DFT results

formula	theory	remark	E_sheet + E_free atom − E_sheet+atom at the most stable site [eV]
one Zn atom on free-standing pristine monolayer 1T-HfS2	HSE06+rVV10 on r2SCAN+rVV10 geometries	the same calculation in r2SCAN+rVV10 missed its lab check	0.19